First-principles data

compound & case & functional & remark & forward reaction barrier from the adsorbed state [eV] & E$_{TS}$ relative to separated reactants [eV] & reverse reaction barrier relative to the adsorbed product state [eV] & overall reaction barrier, maximum energy rise from any state to a subsequent state, including product desorption [eV] \\
\hline
hydroxylated α-cristobalite SiO$_2$(101) with 4.9 single silanols per nm² & reaction In-O-H* + HfCl4 → In-O-HfCl3* + HCl (next cycle's ligand exchange; following O-H* + InMe3 → O-InMe2* + CH4 and then O-InMe2* + H2O → O-InMe(OH)* + CH4 and then O-InMe(OH)* + H2O → O-In(OH)2* + CH4; the grafted In is bonded to one O and one OH of the surface), in-plane supercell area 1.63 nm² & rev-vdW-DF2//r2SCAN+rVV10 & r2SCAN+rVV10 missed its lab check on barriers & 1.15 & -0.61 & 0.01 & 1.39 \\